Simulation summary

Q: What does PBEsol give for Mn substituting for Cr in MoCr4Pt in F-43m (1 in 16)?
A: The density of electronic states g(E) within roughly 0.4 eV on either side of the Fermi level is 0.929 states/eV per atom.

Task: estimate the rev-vdW-DF2 result for a (010)-oriented ordered LaGa₀.₅Al₂.₅ surface in Amm2 (13.2 Å slab) (remark: doubtful: it includes the strain energy of another functional's geometry).
Answer: surface energy γ 1.32 J/m^2

Task: estimate the r2SCAN result for Hf4AuZn3 in Pmm2.
Answer: length of lattice vector a 3.300 angstrom, b-axis lattice constant 4.156 angstrom and lattice parameter c 10.79 angstrom

Q: What does r2SCAN give for a Zn-on-Hg substitution in Ag₂HgSiSe₂Te₂ in C2 (sublattice concentration 1/4)?
A: The length of lattice vector a is 13.68 angstrom, the b-axis lattice constant is 6.031 angstrom, the lattice parameter c is 5.990 angstrom, the ⟨dNN⟩ (dopant site, 4-fold coordination) is 2.645 angstrom and the change in average atomic volume is -1.260 %.

Q: What does PBEsol give for Ta₂MoZn₂ in P4/mbm?
A: The density of electronic states g(E) within roughly 0.4 eV on either side of the Fermi level is 0.642 states/eV per atom.

Q: What does BEEF-vdW give for Mn substituting for Pd in Pd2In3 in P-3m1 (1 in 12) (remark: doubtful)?
A: The density of electronic states g(E) within roughly 0.4 eV on either side of the Fermi level is 0.370 states/eV per atom and the spin polarisation of the electronic states near the Fermi level is -10.49 %.

Task: estimate the PBEsol result for a (100)-oriented Pt₄CuAl₃ surface in Fmmm (5.9 Å slab).
Answer: work function 4.84 eV

Q: What does HSE06 give for a (110)-oriented V₂Mo surface in I4/mmm (10.6 Å slab)?
A: The theoretical energy gap is 0.00 eV.

Q: What does r2SCAN+SOC give for Sc₃Pd₂Al₃Si in P6̄2m?
A: The average volume per atom is 17.5 Å3/atom.

Task: estimate the vdW-DF-cx result for C substituting for Ge (site 6 of 8) in Ge4Si3 in Cm (1 in 24).
Answer: theoretical largest spacing between adjacent energy levels near the Fermi level 0.563 eV and theoretical energy of the lowest unoccupied state relative to the highest occupied state 0.563 eV

Q: What does PBEsol+D3 give for a neutral In-on-As antisite (site 2 of 4) in ordered In₀.₂₅Ga₀.₇₅As in P3m1 (32-atom simulation cell)?
A: The theoretical energy of the lowest unoccupied state relative to the highest occupied state is 0.000 eV.

Task: estimate the r2SCAN result for a N-on-O substitution (site 3 of 4) in ordered Sn₀.₂₅Ge₀.₇₅O₂ in Pmmm (sublattice concentration 1/32).
Answer: theoretical largest spacing between adjacent energy levels near the Fermi level 1.486 eV and theoretical energy of the lowest unoccupied state relative to the highest occupied state 1.486 eV